Relaxed structures from a DFT study of these cases, among others:
- the reaction 1/2 O2(g) → O(surface) on initially bare Nb(110), after adsorbing 1.1 O per nm²
- the reaction O(g) → O(surface) on initially bare Nb(110), after adsorbing 1.1 O per nm²
- the reaction H2O(g) → O(surface) + H2(g) on initially bare Nb(110), after adsorbing 1.1 O per nm²
- the removal of one surface atom as Nb(g) on initially bare Nb(110), after adsorbing 1.1 O per nm²
- the removal of one surface atom as Nb(g) on bare Nb(110)
- the reaction 1/2 O2(g) → O(surface) on initially bare Nb(110), after adsorbing 3.3 O per nm²
- the reaction O(g) → O(surface) on initially bare Nb(110), after adsorbing 3.3 O per nm²
- the reaction H2O(g) → O(surface) + H2(g) on initially bare Nb(110), after adsorbing 3.3 O per nm²

They can include metastable forms and reference structures, such as a clean host or a free molecule. Learned potentials proposed many of the starting structures, and made any amorphous part.

The surface at one coverage (Nb60O), relaxed in r2SCAN+rVV10 with the first 24 atoms held:
61
Lattice="10.925 0 0 -3.9727 8.4274 0 0 0 29" pbc="T T F"
Nb 1.49 0.702 2
Nb 6.952 0.702 2
Nb -0.993 2.107 2
Nb 4.469 2.107 2
Nb 1.986 3.511 2
Nb 7.449 3.511 2
Nb -0.497 4.916 2
Nb 4.966 4.916 2
Nb -2.98 6.321 2
Nb 2.483 6.321 2
Nb 0 7.725 2
Nb 5.463 7.725 2
Nb 0 0 4.329
Nb 5.463 0 4.329
Nb 2.979 1.405 4.329
Nb 8.442 1.405 4.329
Nb 0.497 2.809 4.329
Nb 5.959 2.809 4.329
Nb -1.986 4.214 4.329
Nb 3.476 4.214 4.329
Nb 0.993 5.618 4.329
Nb 6.456 5.618 4.329
Nb -1.49 7.023 4.329
Nb 3.973 7.023 4.329
Nb -0.984 2.105 6.643
Nb 7.451 3.506 6.635
Nb -0.5 4.916 6.644
Nb 4.961 4.908 6.643
Nb -2.976 6.327 6.65
Nb 2.485 6.324 6.644
Nb -0.003 7.731 6.643
Nb 5.465 7.72 6.635
Nb 1.49 0.707 6.656
Nb 6.945 0.703 6.65
Nb 4.466 2.109 6.657
Nb 1.981 3.522 6.67
Nb 5.448 0.02 8.996
Nb 2.96 1.447 9.008
Nb 8.461 1.381 8.959
Nb 0.485 2.843 9.014
Nb 5.968 2.802 8.989
Nb 3.456 4.244 9.015
Nb 8.931 4.204 8.971
Nb 6.462 5.589 8.961
Nb 0.975 5.655 8.993
Nb -1.495 7.047 8.997
Nb 3.985 7.023 8.973
Nb 6.952 8.416 8.988
Nb 7.008 0.669 11.23
Nb -0.999 2.12 11.178
Nb 7.447 3.441 11.207
Nb 4.961 4.93 11.176
Nb 7.938 6.258 11.228
Nb 0.005 7.715 11.215
Nb 5.518 7.686 11.208
Nb 1.531 0.789 11.308
Nb 4.378 2.128 11.309
Nb 1.88 3.735 11.314
Nb -0.578 5.001 11.257
Nb 2.467 6.437 11.257
O 2.653 2.1 12.374

The surface at one coverage (Nb60O3), relaxed in r2SCAN+rVV10 with the first 24 atoms held:
63
Lattice="10.925 0 0 -3.9727 8.4274 0 0 0 29" pbc="T T F"
Nb 1.49 0.702 2
Nb 6.952 0.702 2
Nb -0.993 2.107 2
Nb 4.469 2.107 2
Nb 1.986 3.511 2
Nb 7.449 3.511 2
Nb -0.497 4.916 2
Nb 4.966 4.916 2
Nb -2.98 6.321 2
Nb 2.483 6.321 2
Nb 0 7.725 2
Nb 5.463 7.725 2
Nb 0 0 4.329
Nb 5.463 0 4.329
Nb 2.979 1.405 4.329
Nb 8.442 1.405 4.329
Nb 0.497 2.809 4.329
Nb 5.959 2.809 4.329
Nb -1.986 4.214 4.329
Nb 3.476 4.214 4.329
Nb 0.993 5.618 4.329
Nb 6.456 5.618 4.329
Nb -1.49 7.023 4.329
Nb 3.973 7.023 4.329
Nb 1.491 0.717 6.628
Nb 6.948 0.701 6.643
Nb 4.484 2.106 6.643
Nb 1.99 3.514 6.644
Nb -2.98 6.323 6.647
Nb 2.476 6.307 6.644
Nb 5.451 7.734 6.628
Nb -0.999 2.121 6.678
Nb 7.447 3.513 6.658
Nb -0.495 4.916 6.657
Nb 4.96 4.917 6.677
Nb 0.003 7.729 6.676
Nb 5.443 0.031 9.004
Nb 2.985 1.429 8.987
Nb 8.449 1.403 9.006
Nb 0.496 2.804 9.006
Nb 5.967 2.833 8.99
Nb -1.984 4.21 8.983
Nb 3.467 4.25 9.003
Nb 0.972 5.627 8.99
Nb 6.46 5.625 8.983
Nb -1.497 7.024 8.983
Nb 3.952 7.035 8.987
Nb -3.967 8.419 8.976
Nb 6.937 0.643 11.129
Nb 2.045 3.484 11.129
Nb -3.009 6.387 11.106
Nb 1.548 0.726 11.266
Nb -0.883 1.872 11.296
Nb 4.564 2.238 11.316
Nb 4.936 5.104 11.311
Nb 2.323 6.331 11.315
Nb 5.411 7.699 11.266
Nb -0.12 7.866 11.31
Nb 7.488 3.515 11.501
Nb -0.521 4.888 11.502
O -1.634 3.467 12.391
O 5.724 3.531 12.424
O 0.587 6.257 12.426

A gas (NbO2, net moment 1 μB), relaxed in r2SCAN+rVV10:
3
NbO2
Nb -0.005 -0.234 -0.657
O 1.352 0.122 0.316
O -1.347 0.112 0.341

The surface at one coverage (Nb60O4), relaxed in r2SCAN+rVV10 with the first 24 atoms held:
64
Lattice="10.925 0 0 -3.9727 8.4274 0 0 0 29" pbc="T T F"
Nb 1.49 0.702 2
Nb 6.952 0.702 2
Nb -0.993 2.107 2
Nb 4.469 2.107 2
Nb 1.986 3.511 2
Nb 7.449 3.511 2
Nb -0.497 4.916 2
Nb 4.966 4.916 2
Nb -2.98 6.321 2
Nb 2.483 6.321 2
Nb 0 7.725 2
Nb 5.463 7.725 2
Nb 0 0 4.329
Nb 5.463 0 4.329
Nb 2.979 1.405 4.329
Nb 8.442 1.405 4.329
Nb 0.497 2.809 4.329
Nb 5.959 2.809 4.329
Nb -1.986 4.214 4.329
Nb 3.476 4.214 4.329
Nb 0.993 5.618 4.329
Nb 6.456 5.618 4.329
Nb -1.49 7.023 4.329
Nb 3.973 7.023 4.329
Nb 1.496 0.704 6.649
Nb 6.947 0.691 6.635
Nb -0.993 2.107 6.619
Nb 1.992 3.523 6.636
Nb 7.443 3.51 6.649
Nb -2.979 6.321 6.645
Nb 2.483 6.321 6.639
Nb 4.47 2.107 6.699
Nb -0.491 4.929 6.674
Nb 4.973 4.91 6.655
Nb -0.006 7.731 6.655
Nb 5.457 7.713 6.674
Nb 0.011 0.006 8.976
Nb 3.003 1.387 9.018
Nb 8.429 1.417 8.968
Nb 0.511 2.798 8.968
Nb 5.937 2.828 9.018
Nb 3.478 4.219 8.988
Nb 8.929 4.208 8.976
Nb 0.997 5.601 9.009
Nb 6.46 5.629 8.973
Nb -1.493 7.013 8.973
Nb 3.971 7.041 9.009
Nb 1.49 8.423 8.988
Nb 1.527 0.784 11.1
Nb 7.414 3.43 11.1
Nb 2.484 6.321 11.119
Nb -0.992 2.107 11.241
Nb 6.875 0.678 11.3
Nb 2.067 3.538 11.301
Nb -0.461 4.686 11.278
Nb 5.429 7.956 11.278
Nb 4.471 2.107 11.49
Nb 5.014 5.016 11.484
Nb -2.979 6.321 11.49
Nb -0.047 7.626 11.484
O -1.201 6.262 12.409
O 6.169 6.38 12.409
O 5.134 0.472 12.466
O 3.808 3.741 12.466

The surface at one coverage (Nb60O6), relaxed in r2SCAN+rVV10 with the first 24 atoms held:
66
Lattice="10.925 0 0 -3.9727 8.4274 0 0 0 29" pbc="T T F"
Nb 1.49 0.702 2
Nb 6.952 0.702 2
Nb -0.993 2.107 2
Nb 4.469 2.107 2
Nb 1.986 3.511 2
Nb 7.449 3.511 2
Nb -0.497 4.916 2
Nb 4.966 4.916 2
Nb -2.98 6.321 2
Nb 2.483 6.321 2
Nb 0 7.725 2
Nb 5.463 7.725 2
Nb 0 0 4.329
Nb 5.463 0 4.329
Nb 2.979 1.405 4.329
Nb 8.442 1.405 4.329
Nb 0.497 2.809 4.329
Nb 5.959 2.809 4.329
Nb -1.986 4.214 4.329
Nb 3.476 4.214 4.329
Nb 0.993 5.618 4.329
Nb 6.456 5.618 4.329
Nb -1.49 7.023 4.329
Nb 3.973 7.023 4.329
Nb 6.959 0.696 6.64
Nb -0.989 2.109 6.637
Nb 1.996 3.526 6.641
Nb 4.973 4.931 6.625
Nb 7.92 6.314 6.637
Nb -0.009 7.719 6.633
Nb 1.495 0.71 6.65
Nb 4.471 2.105 6.657
Nb 7.454 3.483 6.66
Nb -0.503 4.918 6.673
Nb 2.475 6.337 6.668
Nb 5.457 7.756 6.697
Nb 5.402 0.006 8.981
Nb 2.982 1.403 8.993
Nb 8.454 1.413 9.028
Nb 0.559 2.786 8.98
Nb 5.939 2.852 8.972
Nb -1.974 4.206 8.984
Nb 3.489 4.27 8.96
Nb 0.993 5.619 8.998
Nb 6.445 5.635 8.975
Nb -1.513 6.982 8.957
Nb 3.955 7.069 8.992
Nb 6.953 8.407 9.002
Nb 7.479 3.45 11.076
Nb 1.529 0.567 11.151
Nb 4.441 2.202 11.179
Nb -0.408 4.814 11.182
Nb 2.424 6.406 11.193
Nb 4.967 5.028 11.35
Nb 5.359 7.933 11.272
Nb 6.559 0.642 11.431
O 8.425 1.46 11.428
Nb -0.594 2.206 11.426
Nb 2.157 3.546 11.535
Nb 7.885 6.238 11.511
Nb -0.139 7.673 11.514
O -1.234 6.205 12.435
O 6.09 6.449 12.396
O 4.854 0.647 12.525
O 1.131 2.1 12.496
O 3.192 5.009 12.462

The surface at one coverage (Nb60O9), relaxed in r2SCAN+rVV10 with the first 24 atoms held:
69
Lattice="10.925 0 0 -3.9727 8.4274 0 0 0 29" pbc="T T F"
Nb 1.49 0.702 2
Nb 6.952 0.702 2
Nb -0.993 2.107 2
Nb 4.469 2.107 2
Nb 1.986 3.511 2
Nb 7.449 3.511 2
Nb -0.497 4.916 2
Nb 4.966 4.916 2
Nb -2.98 6.321 2
Nb 2.483 6.321 2
Nb 0 7.725 2
Nb 5.463 7.725 2
Nb 0 0 4.329
Nb 5.463 0 4.329
Nb 2.979 1.405 4.329
Nb 8.442 1.405 4.329
Nb 0.497 2.809 4.329
Nb 5.959 2.809 4.329
Nb -1.986 4.214 4.329
Nb 3.476 4.214 4.329
Nb 0.993 5.618 4.329
Nb 6.456 5.618 4.329
Nb -1.49 7.023 4.329
Nb 3.973 7.023 4.329
Nb 1.495 0.728 6.641
Nb 6.951 0.692 6.642
Nb 7.441 3.512 6.647
Nb -0.494 4.922 6.642
Nb 5.462 7.726 6.646
Nb -1 2.128 6.654
Nb 4.457 2.104 6.666
Nb 1.982 3.534 6.68
Nb 4.976 4.902 6.676
Nb 2.499 6.292 6.653
Nb 7.941 6.324 6.66
Nb 0.019 7.704 6.658
Nb 0.045 0.014 8.942
Nb 5.466 0.011 8.929
Nb 2.979 1.403 8.982
Nb 8.45 1.403 8.965
Nb 0.508 2.833 8.989
Nb 5.954 2.78 8.992
Nb 8.912 4.18 8.967
Nb 6.47 5.593 8.971
Nb 0.978 5.659 9.034
Nb -1.509 7.045 8.963
Nb 4.021 7.044 8.974
Nb 3.494 4.209 9.077
Nb 9.931 1.983 11.241
Nb 1.823 3.748 11.237
Nb -2.948 6.26 11.227
Nb 2.814 6.521 11.316
Nb -0.012 7.695 11.324
Nb 6.926 0.715 11.42
Nb 4.325 2.232 11.374
Nb 7.395 3.451 11.443
Nb 5.107 5.003 11.42
O 0.994 5.696 11.354
Nb 5.647 7.747 11.382
Nb 1.487 0.78 11.469
Nb -0.794 4.709 11.46
O 5.12 0.609 12.347
O 8.614 0.819 12.417
O 2.52 2.261 12.367
O -1.205 6.489 12.404
O 5.652 3.39 12.476
O 9.062 3.433 12.527
O 4.373 6.506 12.531
O -3.519 7.843 12.451

The surface at one coverage (Nb60O12), relaxed in r2SCAN+rVV10 with the first 24 atoms held:
72
Lattice="10.925 0 0 -3.9727 8.4274 0 0 0 29" pbc="T T F"
Nb 1.49 0.702 2
Nb 6.952 0.702 2
Nb -0.993 2.107 2
Nb 4.469 2.107 2
Nb 1.986 3.511 2
Nb 7.449 3.511 2
Nb -0.497 4.916 2
Nb 4.966 4.916 2
Nb -2.98 6.321 2
Nb 2.483 6.321 2
Nb 0 7.725 2
Nb 5.463 7.725 2
Nb 0 0 4.329
Nb 5.463 0 4.329
Nb 2.979 1.405 4.329
Nb 8.442 1.405 4.329
Nb 0.497 2.809 4.329
Nb 5.959 2.809 4.329
Nb -1.986 4.214 4.329
Nb 3.476 4.214 4.329
Nb 0.993 5.618 4.329
Nb 6.456 5.618 4.329
Nb -1.49 7.023 4.329
Nb 3.973 7.023 4.329
Nb 4.483 1.97 6.541
Nb 0.067 7.561 6.516
Nb 5.546 7.599 6.504
Nb 1.499 0.783 6.744
Nb 6.996 0.761 6.711
Nb 9.883 2.187 6.728
Nb 7.384 3.58 6.713
Nb -0.548 4.947 6.691
Nb 4.896 4.888 6.75
Nb -2.975 6.354 6.698
Nb 2.505 6.36 6.729
Nb 1.952 3.595 6.771
O 3.415 0.545 7.915
O 8.941 0.544 7.902
O 3.807 3.312 7.973
Nb 5.324 0.233 9.056
Nb 10.814 0.23 9.081
Nb 8.797 4.432 9.078
Nb 6.398 5.835 9.102
Nb 0.893 5.86 9.075
Nb -1.514 7.268 9.052
Nb 3.928 7.334 9.078
Nb 0.309 3.042 9.189
Nb 5.712 3.065 9.196
Nb 8.169 1.818 9.302
Nb 2.759 1.837 9.4
Nb 3.299 4.63 9.441
Nb 2.337 6.684 11.324
Nb -2.996 6.568 11.406
Nb 5.398 8.096 11.403
Nb -0.662 5.209 11.546
Nb -0.085 8.111 11.48
Nb 6.735 0.98 11.648
Nb 9.668 2.273 11.628
Nb 1.481 3.724 11.583
Nb 7.246 3.793 11.59
Nb 5.109 5.523 11.628
Nb 1.298 0.941 11.681
Nb 4.249 2.682 11.667
O 3.251 4.671 11.71
O 0.673 6.397 12.512
O 4.951 1.073 12.592
O 8.924 4.117 12.603
O -1.839 7.854 12.606
O 8.395 0.988 12.708
O 6.309 6.773 12.672
O 0.5 2.438 12.754
O 5.59 3.825 12.751

The surface at one coverage (Nb60O18), relaxed in r2SCAN+rVV10 with the first 24 atoms held:
78
Lattice="10.925 0 0 -3.9727 8.4274 0 0 0 29" pbc="T T F"
Nb 1.49 0.702 2
Nb 6.952 0.702 2
Nb -0.993 2.107 2
Nb 4.469 2.107 2
Nb 1.986 3.511 2
Nb 7.449 3.511 2
Nb -0.497 4.916 2
Nb 4.966 4.916 2
Nb -2.98 6.321 2
Nb 2.483 6.321 2
Nb 0 7.725 2
Nb 5.463 7.725 2
Nb 0 0 4.329
Nb 5.463 0 4.329
Nb 2.979 1.405 4.329
Nb 8.442 1.405 4.329
Nb 0.497 2.809 4.329
Nb 5.959 2.809 4.329
Nb -1.986 4.214 4.329
Nb 3.476 4.214 4.329
Nb 0.993 5.618 4.329
Nb 6.456 5.618 4.329
Nb -1.49 7.023 4.329
Nb 3.973 7.023 4.329
Nb 1.5 0.703 6.634
Nb 6.936 0.684 6.633
Nb -0.983 2.107 6.634
Nb 4.453 2.089 6.633
Nb 1.97 3.493 6.633
Nb 7.459 3.512 6.634
Nb -0.513 4.898 6.633
Nb 4.977 4.916 6.634
Nb 2.494 6.321 6.634
Nb 7.929 6.302 6.633
Nb 0.011 7.725 6.634
Nb 5.446 7.707 6.633
Nb 8.496 1.37 8.938
Nb 6.013 2.775 8.938
Nb 3.53 4.179 8.938
Nb 1.047 5.584 8.938
Nb -1.436 6.988 8.938
Nb -3.919 8.393 8.938
Nb 5.389 0.073 9.131
Nb 2.906 1.478 9.132
Nb 0.423 2.882 9.132
Nb 8.865 4.287 9.131
Nb 6.382 5.691 9.131
Nb 3.9 7.096 9.131
O 1.735 0.061 10.255
O 10.177 1.465 10.255
O 7.694 2.87 10.255
O 5.211 4.274 10.255
O 2.728 5.679 10.255
O 0.245 7.084 10.255
Nb 6.947 1.172 11.379
Nb 4.464 2.576 11.379
Nb 1.981 3.981 11.379
Nb -0.502 5.386 11.379
Nb -2.985 6.79 11.379
Nb 5.457 8.195 11.379
Nb 2.19 1.005 12.094
Nb -0.293 2.409 12.094
Nb 8.149 3.814 12.094
Nb 5.666 5.218 12.094
Nb 3.183 6.623 12.094
Nb 0.7 8.028 12.094
O 0.266 0.358 12.424
O 8.708 1.763 12.423
O 6.225 3.168 12.424
O 3.742 4.572 12.424
O 1.259 5.977 12.424
O -1.224 7.381 12.424
O 3.967 1.299 12.943
O 1.484 2.704 12.943
O -0.999 4.108 12.943
O 7.443 5.513 12.943
O 4.96 6.917 12.943
O 2.477 8.322 12.943

The surface at one coverage (Nb60O24), relaxed in r2SCAN+rVV10 with the first 24 atoms held:
84
Lattice="10.925 0 0 -3.9727 8.4274 0 0 0 29" pbc="T T F"
Nb 1.49 0.702 2
Nb 6.952 0.702 2
Nb -0.993 2.107 2
Nb 4.469 2.107 2
Nb 1.986 3.511 2
Nb 7.449 3.511 2
Nb -0.497 4.916 2
Nb 4.966 4.916 2
Nb -2.98 6.321 2
Nb 2.483 6.321 2
Nb 0 7.725 2
Nb 5.463 7.725 2
Nb 0 0 4.329
Nb 5.463 0 4.329
Nb 2.979 1.405 4.329
Nb 8.442 1.405 4.329
Nb 0.497 2.809 4.329
Nb 5.959 2.809 4.329
Nb -1.986 4.214 4.329
Nb 3.476 4.214 4.329
Nb 0.993 5.618 4.329
Nb 6.456 5.618 4.329
Nb -1.49 7.023 4.329
Nb 3.973 7.023 4.329
Nb 1.419 0.747 6.592
Nb 9.861 2.151 6.592
Nb 7.378 3.556 6.592
Nb 4.895 4.96 6.592
Nb 2.412 6.365 6.592
Nb -0.071 7.769 6.592
Nb 7.038 0.633 6.787
Nb 4.555 2.037 6.787
Nb 2.072 3.442 6.787
Nb -0.411 4.846 6.787
Nb -2.894 6.251 6.787
Nb 5.548 7.656 6.787
O -0.27 0.669 7.946
O 8.172 2.074 7.946
O 5.689 3.478 7.946
O 3.206 4.883 7.946
O 0.723 6.287 7.946
O -1.76 7.692 7.946
Nb 3.019 0.932 9.067
Nb 0.536 2.337 9.067
Nb 8.978 3.741 9.067
Nb 6.495 5.146 9.067
Nb 4.012 6.55 9.067
Nb 1.529 7.955 9.067
Nb 7.532 1.215 9.814
Nb 5.049 2.62 9.814
Nb 2.566 4.024 9.814
Nb 0.084 5.429 9.814
Nb -2.399 6.834 9.814
Nb 6.042 8.238 9.814
O 1.249 0.549 10.338
O 9.691 1.954 10.338
O 7.208 3.358 10.338
O 4.725 4.763 10.338
O 2.242 6.167 10.338
O -0.241 7.572 10.338
Nb 4.665 0.67 11.686
Nb 2.183 2.075 11.686
Nb -0.3 3.479 11.686
Nb 8.142 4.884 11.686
Nb 5.659 6.288 11.686
Nb 3.176 7.693 11.686
Nb 9.332 0.899 12.365
Nb 6.849 2.304 12.365
Nb 4.366 3.708 12.365
Nb 1.883 5.113 12.365
Nb -0.6 6.518 12.365
Nb -3.082 7.922 12.365
O 2.83 0.145 12.653
O 0.347 1.55 12.653
O 8.789 2.954 12.653
O 6.306 4.359 12.653
O 3.823 5.763 12.653
O 1.34 7.168 12.653
O 7.574 0.585 13.242
O 5.091 1.989 13.242
O 2.608 3.394 13.242
O 0.125 4.799 13.242
O -2.357 6.203 13.242
O 6.085 7.607 13.242
